Simulation summary

AM05 gives Al2InB3Sb5As (space group P1) (remark: doubtful: it includes the strain energy of another functional's geometry) a formation energy referenced to the Cm phases of Al$_{2}$InB$_{3}$Sb$_{6}$ and Al$_{2}$InB$_{3}$As$_{6}$ of -38.63 meV atom⁻¹.